Simulation summary

When the Al<sub>Si</sub> defect in grossular (Al<sub>2</sub>Ca<sub>3</sub>Si<sub>3</sub>O<sub>12</sub>) is calculated with HSE06 (remark: further charges may be stable), the (0/−) level relative to the valence band maximum is 0.96 eV and the (0/−) level's depth below the conduction band minimum is 6.10 eV.
We ran r2SCAN on monoclinic lithium metatitanate(13-3) surface (outermost layer Li<sub>2</sub>TiO<sub>3</sub>, subsurface Li<sub>2</sub>TiO<sub>3</sub>) and found that its offset of occupied surface levels above the VB edge is 0.22 eV and its isotropic surface stress f (tensile positive) is 1.7 N/m.
When the Nb<sub>Al</sub> defect in alpha-alumina is calculated with HSE06, the (2+/+) level relative to the valence band maximum is 3.33 eV, the (2+/+) level's depth below the conduction band minimum is 4.76 eV, the (+/0) level relative to the valence band maximum is 4.55 eV, the (+/0) level's depth below the conduction band minimum is 3.54 eV, the (0/−) level relative to the valence band maximum is 6.63 eV and the (0/−) level's depth below the conduction band minimum is 1.46 eV.
We ran r2SCAN on the (010) surface plane of VCoB<sub>3</sub> (vanadium cobalt boride) in No. 63 (outermost layer Co, subsurface B) and found that its surface energy per unit area is 2.73 J/m^2.
When the S<sub>Cl</sub> defect in C<sub>11</sub>H<sub>16</sub>Cl<sub>3</sub>N<sub>5</sub>Pd in No. 2 (2i Wyckoff site with reduced coordinates (0.05, 0.89, 0.79)) is calculated with HSE06, the (0/−) level relative to the valence band maximum is 2.27 eV and the (0/−) level's depth below the conduction band minimum is 1.59 eV.
Experiment gives Ge (diamond, Fd-3m) a work function of 4.8 eV. We ran r2SCAN on hexagonal-diamond germanium(10-11) surface in No. 194 (outermost layer a half-occupied layer of Ge, subsurface Ge and Ge) and found that its workfunction is 4.25 eV.
When the (001) surface of Mg2C3 in Pnnm (ending in Mg2C3 over Mg2C3, from the bulk band edges) is calculated with HSE06, the E<sub>vac</sub> − E<sub>VBM</sub> is 4.57 eV.
We ran r2SCAN with HSE06 band edges on the v<sub>Bi</sub> defect in Zr<sub>2</sub>Pt<sub>2</sub>GaBi intermetallic in No. 122 (remark: further charges may be stable) and found that its no. of unpaired e⁻ (charge +1) is 0.00, its no. of unpaired e⁻ (charge 0) is 1 and its no. of unpaired e⁻ (charge -3) is 2.
When Al on Si's site next to interstitial F in α-quartz SiO2 in P3221 is calculated with HSE06 (remark: Al_Si–F_i(0) can rearrange into a lower defect; Al_Si–F_i can rearrange into a lower defect; F_i can rearrange into a lower defect), the E<sub>b</sub> (energy cost of separating the pair) for neutral pair from neutral constituents is 1.54 eV.
We ran r2SCAN+rVV10 with HSE06 band edges on the O<sub>Sb</sub> defect in ordered Ga<sub>0.25</sub>Al<sub>0.75</sub>Sb in No. 215 (in the growth environment that most promotes this defect) (remark: further charges may be stable) and found that its formation energy at the VBM for charge state +1 is 2.79 eV, its formation energy at the VBM for charge state 0 is 3.44 eV and its formation energy at the VBM for charge state -1 is 3.98 eV.
When the N<sub>S</sub> defect in AgZn<sub>3</sub>GaS<sub>5</sub> (silver zinc gallium sulfide) in No. 1 (Wyckoff site 1a, x = 0.14, y = 0.52, z = 0.61) is calculated with r2SCAN with HSE06 band edges (remark: further charges may be stable), the spectral width of the emission at T = 300 K (e⁻ capture, initial q = 0) is 0.27 eV.
We ran r2SCAN with HSE06 band edges on the Ba<sub>Y</sub> defect in Ba<sub>2</sub>YC<sub>2</sub>O<sub>6</sub>F<sub>3</sub> in No. 60 (remark: further charges may be stable) and found that its (0/−) level relative to the valence band maximum is 1.75 eV and its (0/−) level's depth below the conduction band minimum is 5.62 eV.
We ran DD-RSH-CAM on S on Zn's site in Hg3ZnS4 in P-43m and found that its (4+/2+) level relative to the valence band maximum is 0.26 eV, its (4+/2+) level's depth below the conduction band minimum is 1.02 eV, its (2+/+) level relative to the valence band maximum is 0.45 eV, its (2+/+) level's depth below the conduction band minimum is 0.83 eV, its (+/0) level relative to the valence band maximum is 0.81 eV and its (+/0) level's depth below the conduction band minimum is 0.47 eV.
When the (10-1) surface plane of CsYMo<sub>2</sub>O<sub>8</sub> (cesium yttrium molybdenum oxide) in No. 13 (outermost layer a half-occupied layer of O, subsurface O, from the bulk band edges) is calculated with HSE06, the E<sub>vac</sub> − E<sub>VBM</sub> is 8.51 eV.
We ran r2SCAN+U on Ba<sub>3</sub>V<sub>2</sub>O<sub>7</sub> (barium vanadium oxide) in No. 139 and found that its formation energy per atom is -2.91 eV/atom.
When the La<sub>Hg</sub> defect in stannite HgCu<sub>2</sub>GeS<sub>4</sub> is calculated with DD-RSH-CAM, the (+/0) level relative to the valence band maximum is 1.44 eV and the (+/0) level's depth below the conduction band minimum is 0.00 eV.